Simulation summary

Gd$_2$B$_3$C$_2$ in Cmmm, +0.75% uniaxial strain along [001]
functional: CHGNet 0.3.0 (machine-learned potential)
volume: 12.4 Å^3/atom

Co$_5$Ag$_3$ in Pmm2
functional: MACE-MPA-0 (machine-learned potential)
volume: 13.7 Å^3/atom

AgIn$_2$AsS$_4$ in Pmn2$_1$
functional: DFT-r2SCAN
volume: 24.4 Å^3/atom

GaS in Cmcm
functional: rev-vdW-DF2
calculated smallest valence-to-conduction band gap at the same k-point: 1.532 eV
measured: GaS (hexagonal layered, P63/mmc): smallest direct gap = 3.1 eV

Mg$_2$HfTiN$_4$ in P-1, P-1 order
functional: PET-OMAD-S (machine-learned potential)
formation energy: -1.54 eV atom⁻¹

Ta2Cu2C in R-3m
functional: DFT-PBEsol
bulk elastic modulus: 192 GPa

La$_2$Zn$_5$Al$_3$ in P-4m2, at 1.5 GPa
functional: DFT-HSE06
volume: 19.9 Å^3/atom

Ba2Lu2O5 in Ima2, -0.75% biaxial strain in the (100) plane
functional: DFT-HSE06
calculated smallest valence-to-conduction band gap at the same k-point: 3.740 eV